Computed values

r2SCAN+rVV10 run on tetragonal (P42/nmc) HfO2 with Sc on 6.25% of the cation sites and compensating vacancies on 1.56% of the O sites, clamped to the polar phase's (111) plane at 0% biaxial strain, in its own lowest orientation, one quasi-random Hf30Sc2O63 cell (remark: this method missed its lab check; the tetragonal cell is distorted, and is tetragonal only on average) finished: relative energy (polar Pca2_1 film = 0) = 48.9 meV per formula unit
r2SCAN+rVV10 run on polar orthorhombic (Pca21) ZrO2 with La on 6.25% of the cation sites and compensating vacancies on 1.56% of the O sites, clamped to the polar phase's (111) plane at -3% biaxial strain, in its own lowest orientation, one quasi-random Zr30La2O63 cell (remark: not checked against measurements) finished: relative energy (polar Pca2_1 film = 0) = -1.3 meV per formula unit
r2SCAN meta-GGA run on tetragonal (P42/nmc) Hf0.5Zr0.5O2 with Ba on 6.25% of the cation sites and compensating vacancies on 3.12% of the O sites, clamped to the polar phase's (001) plane at 0% biaxial strain, in its own lowest orientation, one quasi-random Hf15Zr15Ba2O62 cell (remark: the same calculation in r2SCAN+rVV10 missed its lab check; the tetragonal cell is distorted, and is tetragonal only on average) finished: relative energy (polar Pca2_1 film = 0) = 13.9 meV per formula unit
r2SCAN meta-GGA run on antipolar orthorhombic (Pbca) HfO2 with Ti on 6.25% of the cation sites, clamped to the polar phase's (111) plane at -2% biaxial strain, in its own lowest orientation, one quasi-random Hf30Ti2O64 cell (remark: not checked against measurements) finished: relative energy (polar Pca2_1 film = 0) = -23.2 meV per formula unit
DFT-LDA run on polar orthorhombic (Pca21) Hf0.5Zr0.5O2 with Be on 3.12% of the cation sites and compensating vacancies on 1.56% of the O sites, clamped to the polar phase's (001) plane at 0% biaxial strain, in its own lowest orientation, one quasi-random Zr16Hf15BeO63 cell (remark: not checked against measurements) finished: relative energy (polar Pca2_1 film = 0) = 0.0 meV per formula unit
r2SCAN meta-GGA run on tetragonal (P42/nmc) HfO2 with Sc on 12.5% of the cation sites and compensating vacancies on 3.12% of the O sites, clamped to the polar phase's (001) plane at -2% biaxial strain, in its own lowest orientation, one quasi-random Hf28Sc4O62 cell (remark: the same calculation in r2SCAN+rVV10 missed its lab check) finished: relative energy (polar Pca2_1 film = 0) = 5.0 meV per formula unit
DFT (PBEsol) run on polar orthorhombic (Pca21) Hf0.5Zr0.5O2 with Ga on 12.5% of the cation sites and compensating vacancies on 3.12% of the O sites, clamped to the polar phase's (001) plane at -2% biaxial strain, in its own lowest orientation, one quasi-random Hf14Zr14Ga4O62 cell (remark: not checked against measurements) finished: relative energy (polar Pca2_1 film = 0) = -20.1 meV per formula unit
r2SCAN+rVV10 run on polar orthorhombic ZrO2 (S.G. 29, Pca21), 3.12% O site vacancies, uncompensated, clamped to the polar phase's (111) plane at +2% biaxial strain, in its own lowest orientation, Zr32O62 cell (remark: not checked against measurements) finished: relative energy (polar Pca2_1 film = 0) = 0.0 meV per formula unit
DFT (PBEsol) run on monoclinic (P21/c) Hf0.5Zr0.5O2 with Gd on 12.5% of the cation sites and compensating vacancies on 3.12% of the O sites, clamped to the polar phase's (111) plane at +2% biaxial strain, in its own lowest orientation, one quasi-random Hf14Zr14Gd4O62 cell (remark: not checked against measurements; the polar phase is strongly distorted) finished: relative energy (polar Pca2_1 film = 0) = 6.4 meV per formula unit
HSE06 on r2SCAN+rVV10 geometries run on polar orthorhombic (Pca21) ZrO2 with Lu on 6.25% of the cation sites and compensating vacancies on 1.56% of the O sites, clamped to the polar phase's (001) plane at -2% biaxial strain, in its own lowest orientation, one quasi-random Zr30Lu2O63 cell (remark: not checked against measurements) finished: relative energy (polar Pca2_1 film = 0) = -22.6 meV per formula unit
HSE06 on r2SCAN+rVV10 geometries run on tetragonal (P42/nmc) Hf0.5Zr0.5O2 with Ti on 12.5% of the cation sites, clamped to the polar phase's (001) plane at -2% biaxial strain, in its own lowest orientation, one quasi-random Hf14Zr14Ti4O64 cell (remark: the same calculation in r2SCAN+rVV10 missed its lab check; the tetragonal cell is distorted, and is tetragonal only on average) finished: relative energy (polar Pca2_1 film = 0) = -8.2 meV per formula unit
DFT-LDA run on polar orthorhombic (Pca21) ZrO2 with Ga on 6.25% of the cation sites and compensating vacancies on 1.56% of the O sites, clamped to the polar phase's (001) plane at -2% biaxial strain, in its own lowest orientation, one quasi-random Zr30Ga2O63 cell (remark: not checked against measurements) finished: relative energy (polar Pca2_1 film = 0) = -22.2 meV per formula unit